AsTa4Te4 (P4/mcc)
functional: r²SCAN+rVV10
main component Vzz of the tantalum EFG tensor: 26.07 10²¹ V/m²
EFG asymmetry parameter η at Ta: 0.11
¹⁸¹Ta NQR transition frequency ν(±5/2 ↔ ±7/2): 427.7 MHz
¹⁸¹Ta quadrupole coupling constant: 1998.4 MHz